Simulation summary

Compound & Space group & Functional & E_form [eV per atom] \\
\hline
Li3LaSe3 & R-3 & r²SCAN & -1.73 \\